Computed values

| Formula | Space group | Functional | Mean atomic volume [Å³ per atom] |
|---|---|---|---|
| Ti5Al3 | I4/mcm | GAM | 16.5 |
| monoclinic K2LiYb3S6 | C2/m, #12 | DFT-PBEsol | 23.1 |